Computed values

MACE-MPA-0 (machine-learned potential) predicts that Ca₄Mg₅Sc (P4/mmm) has an elastic constant C44 of 27.57 GPa, a Poisson's ratio (Hill average) of 0.252, a longitudinal speed of sound in a polycrystal of 5.188 km/s, a transverse speed of sound in a polycrystal of 2.989 km/s and an elastic Debye temperature of 320.5 K.